Simulation summary

Formula & Symmetry & Case & observed & Method & Remark & Result \\
\hline
KGaSnS4 & I-4 & - & - & r2SCAN & - & V/N 28.4 A^3/atom \\
BaSrB2O5 & P1 & - & - & MACE-MPA-0 (machine-learned potential) & - & E_f -2.94 eV/atom \\
Sc4BiTe4 & C2/m & - & - & LDA & doubtful: it includes the strain energy of another functional's geometry & E_f -1.13 eV/atom \\
R-Nb2O5 & - & -2% uniaxial strain along [001] & unstrained Nb2O5 (orthorhombic, Pbam): band gap = 3.5 eV & HISS & - & calculated minimum direct energy gap 5.224 eV; energy relative to the unstrained structure 4.729 meV/atom; uniaxial tensile stress (negative in compression) -5.936 GPa \\